DFT results

ordered RuGe0.25Si0.75 (Pm, no. 6) by RPBE => average volume per atom 14.3 Å3/atom
AgGaSSe (R3m, no. 160) by optB88-vdW => formation enthalpy -0.11 eV per atom
yttrium scandium aluminum nitride (Y3Sc2Al3N8) (Cm, no. 8) by DFT-PBEsol (remark: doubtful) => hole effective mass (harmonic mean over directions) 0.811 m_0
lithium bismuth vanadium sulfide (Li2BiVS6) (R-3, no. 148) by DFT-PBEsol => crystal density 4.034 g/cm3, nearest-neighbor distance averaged over all atoms 2.361 angstrom, cell length a 6.271 angstrom, unit-cell parameter c 16.90 angstrom, mean V-site bond distance (CN = 6) 2.308 angstrom
ordered Sc0.5In0.5N (P4/mmm, no. 123), -0.5% uniaxial strain parallel to [110] by GW (G0W0 from PBE) => computed energy band gap 0.95 eV
manganese cobalt gold phosphide (Mn2CoAuP2) (Pmn2_1, no. 31) by r2SCAN+rVV10 => near-Fermi-level density of states (DOS, window half-width ≈ 0.4 eV) 0.402 states/eV per atom, spin polarization near E_F 27.44 %, max. atomic spin moment m_s 3.892 μB
TiO (P-62m) by MACE-MPA-0 (machine-learned potential) => total energy with respect to the C2/m structure 60.32 meV/atom
HfSn2GeO8 (Cmm2, no. 35) by DFT-PBE => average volume per atom 11.9 Å3/atom
barium lead hafnium oxide (Ba2PbHfO6) (P4/mmm, no. 123) by DFT-PBE => formation enthalpy -2.49 eV per atom
Ge2InGaS5 (P3m1) by DFT (r2SCAN) (remark: doubtful: so small a gap may close between the k-points) => computed energy band gap 0.02 eV
Mn-Fe-Pt-Pd compound MnFePtPd (Pmmm, no. 47), at a pressure of 10 GPa by DFT-PBEsol => near-Fermi-level density of states (DOS, window half-width ≈ 0.4 eV) 0.811 states/eV per atom, max. atomic spin moment m_s 3.273 μB
LaYO3 (P3m1) by DFT-PBE => cell length a 3.812 angstrom, unit-cell parameter c 6.049 angstrom, crystal density 6.017 g/cm3, nearest-neighbor distance averaged over all atoms 2.329 angstrom